{"compound": "sodium thallium yttrium chloride (Na₂TlYCl₆)", "space_group": "R-3, no. 148", "method": "r2SCAN + SOC", "valence spin splitting [meV]": 0.00, "valence spin splitting coefficient α [eV Å]": 0.00, "conduction spin splitting [meV]": 0.00, "conduction spin splitting coefficient α [eV Å]": 0.00}
{"compound": "ordered Ta₁.₅Nb₀.₅Mn", "space_group": "P4/mmm, no. 123", "method": "r²SCAN", "absorption of a small sphere in water (400 to 700 nm) [μm²/μm³]": 9.8, "absorption of a small sphere in water (700 to 1350 nm) [μm²/μm³]": 3.6}
{"compound": "yttrium nickel silicide (Y₂Ni₅Si₄)", "space_group": "Fmmm, no. 69", "method": "HSE06", "calculated band gap [eV]": 0.0}
{"compound": "calcium hafnium ruthenium oxide (CaHfRuO₆)", "space_group": "P-31c, no. 163", "method": "r²SCAN", "sizes of spin moments (with spin-orbit coupling, Ru) [μB]": 1.13, "net spin moment (with spin-orbit coupling) [μB per formula unit]": 1.99}
{"compound": "LiBePO4", "space_group": "I-4", "method": "r²SCAN", "energy above hull [meV/atom]": 23, "cohesive energy [eV/atom]": 5.55, "density [g/cm³]": 2.67}
{"compound": "intermetallic Co₄Ni₈Rh", "space_group": "C2/m, no. 12", "method": "r²SCAN", "resistivity times mean free path along worst axis [×10⁻¹⁶ Ω m²]": 11.8, "spin polarisation of current [%]": 69}
{"compound": "AuSeO₃", "space_group": "P-1, no. 2", "method": "r2SCAN+rVV10", "electron mass within layers [m_e]": 1.8, "electron density of states mass [m_e]": 4.3, "effective density of conduction states at 300 K [per cm³]": 2.3e+20, "distance to the next conduction band [eV]": 2.47, "hole mass [m_e]": 0.89, "hole mass within layers [m_e]": 0.61}
{"compound": "BaZnOSe", "space_group": "Cmcm", "method": "r²SCAN", "calculated least direct gap slope with log volume [eV]": -2.83, "hydrostatic bulk modulus [GPa]": 58.4}
{"compound": "mercury rhodium vanadium sulfide (Hg₂RhV₂S₆)", "space_group": "C2/m, no. 12", "method": "r2SCAN+rVV10", "states at Fermi level with spin-orbit coupling [per eV per atom]": 0.33}
{"compound": "intermetallic Ca₂La₂Pd₃", "space_group": "R-3m, no. 166", "method": "r²SCAN", "electrons per atom (filled shells, La 5d)": 2.3, "band centre from the Fermi level (filled shells, La 5d) [eV]": -2.18, "electrons per atom (filled shells, La 4f)": 0.2, "band centre from the Fermi level (filled shells, La 4f) [eV]": -2.33, "electrons per atom (filled shells, Pd 4d)": 9.4, "band centre from the Fermi level (filled shells, Pd 4d) [eV]": -3.24}
{"compound": "Ti₂MnIr₂AgAl₂", "space_group": "P-4m2, no. 115", "method": "r²SCAN", "reflectance (450 nm) [%]": 52, "reflectance (550 nm) [%]": 55, "reflectance (633 nm) [%]": 49, "reflectance (650 nm) [%]": 49}
{"compound": "pašavaite (Pd₃Pb₂Te₂)", "method": "r²SCAN", "nearest neighbours (Pd–Te) [Å]": 2.62, "nearest neighbours (Pd–Pb) [Å]": 2.91}
{"compound": "strontium palladium copper germanide (Sr₂PdCu₃Ge₄)", "space_group": "P-4m2, no. 115", "method": "r²SCAN", "colour CIELAB (L*)": 84, "colour CIELAB (a*)": -6, "colour CIELAB (b*)": 29, "colour CIELAB (C*)": 29}
{"compound": "lutetium titanium germanide (LuTiGe)", "space_group": "P4/nmm, no. 129", "method": "r²SCAN", "colour CIELAB (L*)": 75, "colour CIELAB (a*)": 0.00, "colour CIELAB (b*)": -4, "colour CIELAB (C*)": 4}
{"compound": "hafnium vanadium sulfide (HfV₄S₈)", "space_group": "P6₃/mmc, no. 194", "method": "r²SCAN", "hole mass (in the ab plane) [m_e]": 1.9, "hole mass (along c) [m_e]": 4.3}
{"compound": "magnesium platinum arsenide (Mg₂Pt₈As)", "space_group": "P4/mmm, no. 123", "method": "r²SCAN", "bulk modulus [GPa]": 202}
{"compound": "RbC₂N₇O₆", "space_group": "P-1, no. 2", "method": "r²SCAN", "nearest neighbours (N–O) [Å]": 1.21, "nearest neighbours (N–N) [Å]": 1.32, "nearest neighbours (C–N) [Å]": 1.34, "nearest neighbours (C–C) [Å]": 1.46, "nearest neighbours (Rb–N) [Å]": 3.00}
{"compound": "Sr₅Ge₂N₆", "space_group": "C2/c, no. 15", "method": "r²SCAN", "distance to the next valence band [eV]": 0.00}
{"compound": "rubidium promethium uranium telluride (Rb₂PmUTe₄)", "space_group": "P2/m, no. 10", "method": "r2SCAN+rVV10", "nearest neighbours (Pm–Te) [Å]": 3.17, "nearest neighbours (U–Te) [Å]": 3.19, "nearest neighbours (Rb–Te) [Å]": 3.62}
{"compound": "Mn4Fe2Ga3", "space_group": "P-3m1", "method": "r²SCAN", "log moment slope with log volume": 0.76, "hydrostatic bulk modulus [GPa]": 99.3}
{"compound": "CaMgAsBr", "space_group": "R-3m, no. 166", "method": "r2SCAN+rVV10", "bulk modulus [GPa]": 30}
{"compound": "HoRu₂SiC", "space_group": "Cmcm, no. 63", "method": "r²SCAN", "plasma frequency [eV]": 3.46, "rms Fermi velocity [×10⁵ m/s]": 3.95, "resistivity times mean free path [×10⁻¹⁶ Ω m²]": 17.2, "lowest plasma frequency [eV]": 2.90, "highest plasma frequency [eV]": 3.93, "resistivity times mean free path along best axis [×10⁻¹⁶ Ω m²]": 13.5}
{"compound": "HgGe₂I₄", "space_group": "R-3m, no. 166", "method": "r2SCAN+rVV10", "band centre from the valence band top (filled shells, I 5p) [eV]": -2.32}
{"compound": "lanthanum zinc nitride (La₄Zn₂N)", "space_group": "C2/m, no. 12", "method": "r²SCAN", "formation energy [eV/atom]": -0.6}